r2SCAN meta-GGA predicts that B2 FeRh has a density of 9.84 g/cm³, an energy above competing phases of -33 meV/atom, a cohesive energy of 5.29 eV/atom and a states at Fermi level of 0.86 per eV per atom.
BEEF-vdW gives monoclinic Zr₇Pd₁₃ (C2/m) a density of 9.36 g/cm³ and a states at Fermi level of 0.54 per eV per atom.
DFT (PBE) gives C15 CuBe₂ a density of 5.02 g/cm³, an energy above competing phases of -33 meV/atom, a cohesive energy of 3.80 eV/atom and a states at Fermi level of 0.15 per eV per atom.
r²SCAN+rVV10 predicts that CsInTi2O6 (P-1) has a density of 4.81 g/cm³, an energy above competing phases of 25 meV/atom and a cohesive energy of 5.85 eV/atom.